Computed values

At the r2SCAN+rVV10 level, Ra4SeS3 [Cmmm] shows a zz component of the Se electric-field-gradient tensor in its principal axis system of 0.33 ×10²¹ V/m² and a Se-site field-gradient asymmetry parameter of 0.87.